DFT results

Crystal; Space group; Method; Result
face-centered cubic praseodymium; -; r²SCAN; avg. Bader vol. (Pr) 36.4 Å³
Ba5Y8Ni4O21; I4/m, tetragonal; r2SCAN+U; "avg. Bader vol. (Ba) 23.0 Å³; avg. Bader vol. (Y) 12.1 Å³; avg. Bader vol. (Ni) 9.6 Å³; avg. Bader vol. (O) 13.6 Å³"
Y3PdIn2Al3; P-62m; r²SCAN; "avg. Bader vol. (Y) 16.8 Å³; avg. Bader vol. (Pd) 30.1 Å³; avg. Bader vol. (In) 32.9 Å³; avg. Bader vol. (Al) 17.0 Å³"
Sc2Ni5AlB2; P4/mbm, tetragonal; r²SCAN; "avg. Bader vol. (Sc) 9.7 Å³; avg. Bader vol. (Ni) 14.1 Å³; avg. Bader vol. (Al) 8.2 Å³; avg. Bader vol. (B) 8.6 Å³"